DFT results

We ran PET-OMAD-S (machine-learned potential) on cubic Ti-Ru-Ir-Ga compound TiRuIrGa (space group F-43m) (remark: without LO-TO splitting) and found that its maximum zone-center phonon frequency (no LO-TO splitting) is 242 cm⁻¹.

We ran SevenNet-0 (machine-learned potential) on rhombohedral zinc rhenium oxide (ZnReO<sub>3</sub>) (space group R-3) (at the lattice parameters of ZnMnO<sub>3</sub>) (remark: without LO-TO splitting) and found that its maximum zone-center phonon frequency (no LO-TO splitting) is 703 cm⁻¹.

We ran DFT-r2SCAN on hexagonal sodium gold iodide (NaAuI<sub>2</sub>) (space group P6<sub>3</sub>/mmc) (remark: without LO-TO splitting) and found that its maximum zone-center phonon frequency (no LO-TO splitting) is 206 cm⁻¹.

We ran DFT-PBEsol on monoclinic silver cadmium scandium selenide (AgCdScSe<sub>3</sub>) (space group Cm) (remark: without LO-TO splitting) and found that its maximum zone-center phonon frequency (no LO-TO splitting) is 288 cm⁻¹.

We ran DFT-r2SCAN on orthorhombic strontium cadmium oxide (Sr<sub>2</sub>Cd<sub>3</sub>O<sub>5</sub>) (space group Immm) (remark: without LO-TO splitting) and found that its maximum zone-center phonon frequency (no LO-TO splitting) is 599 cm⁻¹.

When Rb2AgCuTe2 (space group P-6m2) is calculated with DFT-r2SCAN (remark: without LO-TO splitting), the maximum zone-center phonon frequency (no LO-TO splitting) is 164 cm⁻¹.

When Sr2TiPbO6 (space group Fm-3m) is calculated with DFT-r2SCAN (remark: without LO-TO splitting), the maximum zone-center phonon frequency (no LO-TO splitting) is 807 cm⁻¹.

We ran DFT-PBEsol on tetragonal Pb<sub>2</sub>ZnSeTe<sub>2</sub> (space group I-4m2) (remark: without LO-TO splitting) and found that its maximum zone-center phonon frequency (no LO-TO splitting) is 166 cm⁻¹.

When InAlSb2 (space group R3m) is calculated with DFT-r2SCAN (remark: without LO-TO splitting), the maximum zone-center phonon frequency (no LO-TO splitting) is 319 cm⁻¹.

We ran DFT-PBEsol on MgGaAlSeS2Te (space group P1) (-1.6% biaxial strain in the (001) plane) (remark: without LO-TO splitting) and found that its maximum zone-center phonon frequency (no LO-TO splitting) is 425 cm⁻¹.

When orthorhombic Li<sub>2</sub>AgAuHfS<sub>4</sub> (space group I222) is calculated with DFT-PBEsol (remark: without LO-TO splitting), the maximum zone-center phonon frequency (no LO-TO splitting) is 388 cm⁻¹.

When tetragonal Nb-Au compound NbAu<sub>3</sub> (space group P4/mmm) is calculated with DFT-HSE06 (remark: without LO-TO splitting), the maximum zone-center phonon frequency (no LO-TO splitting) is 199 cm⁻¹.

When trigonal ordered In<sub>0.5</sub>Al<sub>0.5</sub>P (space group P3m1) is calculated with GFN1-xTB (tight binding) (remark: without LO-TO splitting), the maximum zone-center phonon frequency (no LO-TO splitting) is 372 cm⁻¹.

We ran DFT-PBEsol on tetragonal NaAgMgSnS<sub>4</sub> (space group I-4) (remark: without LO-TO splitting) and found that its maximum zone-center phonon frequency (no LO-TO splitting) is 343 cm⁻¹.

We ran DFT-PBEsol on CaAgCuSi2 (space group I-4m2) (at 6 GPa) (remark: without LO-TO splitting) and found that its maximum zone-center phonon frequency (no LO-TO splitting) is 483 cm⁻¹.

When rhombohedral yttrium indium aluminum nitride (Y<sub>2</sub>In<sub>2</sub>AlN<sub>5</sub>) (space group R-3m) (under +3% shear between [0001] and [11-20]) is calculated with DFT-PBEsol (remark: without LO-TO splitting), the maximum zone-center phonon frequency (no LO-TO splitting) is 624 cm⁻¹.

We ran MEAM (force field) on L10 VPt (+1.5% (100) biaxial strain) (remark: without LO-TO splitting) and found that its maximum zone-center phonon frequency (no LO-TO splitting) is 380 cm⁻¹.

When rhombohedral scandium zinc oxide (Sc<sub>2</sub>ZnO<sub>4</sub>) (space group R3m) is calculated with DFT-r2SCAN (remark: without LO-TO splitting), the maximum zone-center phonon frequency (no LO-TO splitting) is 662 cm⁻¹.

When tetragonal Pd-Ga compound Pd<sub>3</sub>Ga<sub>2</sub> (space group I4/mmm) is calculated with DFT-PBEsol (remark: without LO-TO splitting), the maximum zone-center phonon frequency (no LO-TO splitting) is 206 cm⁻¹.

We ran DFT-HSE06 on trigonal Tl<sub>2</sub>S (thallous sulfide) (space group P-3m1) (remark: without LO-TO splitting) and found that its maximum zone-center phonon frequency (no LO-TO splitting) is 190 cm⁻¹.

When trigonal Ba-Y-Pd-Ga compound BaYPd<sub>2</sub>Ga<sub>2</sub> (space group P-3m1) is calculated with DFT-HSE06 (remark: without LO-TO splitting), the maximum zone-center phonon frequency (no LO-TO splitting) is 189 cm⁻¹.

We ran MACE-MPA-0 (machine-learned potential) on damiaoite (PtIn<sub>2</sub>) (+2.25% [110] uniaxial strain) (remark: without LO-TO splitting) and found that its maximum zone-center phonon frequency (no LO-TO splitting) is 133 cm⁻¹.

When orthorhombic Ti<sub>3</sub>Ir<sub>2</sub>AuGa<sub>2</sub>Al (space group Amm2) is calculated with DFT-PBEsol (remark: without LO-TO splitting), the maximum zone-center phonon frequency (no LO-TO splitting) is 365 cm⁻¹.

We ran DFT-r2SCAN on monoclinic aluminum gallium niobium oxide (AlGaNb<sub>2</sub>O<sub>8</sub>) (space group Cm) (remark: without LO-TO splitting) and found that its maximum zone-center phonon frequency (no LO-TO splitting) is 928 cm⁻¹.